With r2SCAN, we obtain for ordered Hf0.75Zr0.25Al2 (R3m, no. 160) an electronic density of states N(EF) with SO coupling of 0.23 per eV per atom and a cohesive energy including spin-orbit coupling of 4.90 eV atom⁻¹.